DFT results

Compound	Space group	System	Method	Remark	Result
interstitially incorporated In in amorphous Ti₄₇N₃₃O₂₀	-	geometry-optimized from the largest cavities, site average	r2SCAN	a learned potential made the glass	Bader charge of In (at the easiest hop's saddle) 0.65 e; Bader volume of In (at the easiest hop's saddle) 19.3 Å³; magnetic moment of In (at the easiest hop's saddle) 0 μB; distance from In to its nearest atom (at the easiest hop's saddle) 2.17 Å
bixbyite indium oxide	-	W–Al complex (WIn–AlIn), charge state +3, at the In site coordinated by 6 O at 2.13–2.23 Å	r2SCAN	-	Bader charge of In (one atom 4.4 Å from the defect's centre) 1.93 e; Bader charge of In (one atom 4.5 Å from the defect's centre) 1.93 e; Bader charge of In (one atom 4.9 Å from the defect's centre) 1.93 e
bare W(110)	-	In atom (in C2H6In; bonded to 2 C, and to 4 W of the surface) of the adsorbed product of the step InMe3 → InMe2* + Me*, coverage 0.88 per nm²	r²SCAN on r²SCAN+rVV10 geometries	the product may have lower forms	Bader charge of In (ground state) 0.62 e; Bader charge of In (with the core hole, counting its charge) 0.64 e; adsorbate's gain of Bader electrons with the core hole (which overstates the charge transfer) 0.96
IrSi (iridium monosilicide)	Pnma	vacancy-assisted In migration, Si sublattice, paired with V_Si, lattice parameters b < a < c	r2SCAN	-	Bader charge of In (in the lowest state) 0.82 e; magnetic moment of In (in the lowest state) 0 μB; relaxation volume (in the lowest state) 4.1 Å³; shortest In-Ir distance (in the lowest state) 2.62 Å; shortest In-Si distance (in the lowest state) 2.72 Å
α-cristobalite SiO₂(101) surface with 4.9 single silanol groups per nm²	-	In atom (bonded to 2 C and Cl, and to O of the surface) of intact adsorbed InMe2Cl, 0.61 nm⁻² coverage	r²SCAN on r²SCAN+rVV10 geometries	-	Bader charge of In (ground state) 1.34 e; Bader charge of In (with the core hole, counting its charge) 1.74 e; adsorbate's gain of Bader electrons with the core hole (which overstates the charge transfer) 0.10
MoN (molybdenum mononitride)	Pnma	vacancy-assisted In migration, on the Mo site, paired with a V_Mo, axes b < c < a	r2SCAN	a structure wasn't relaxed in its final electronic state	Bader charge of In (in the lowest state) 1.64 e; magnetic moment of In (in the lowest state) 0 μB; relaxation volume (in the lowest state) 0.3 Å³; shortest In-N distance (in the lowest state) 2.15 Å
interstitially incorporated In in amorphous Ru₅₀Ti₅₀	-	geometry-optimized from the largest cavities, site average	r2SCAN	a learned potential made the glass	Bader charge of In (at rest) -0.22 e; Bader volume of In (at rest) 18.9 Å³; magnetic moment of In (at rest) 0 μB; distance from In to its nearest atom (at rest) 2.65 Å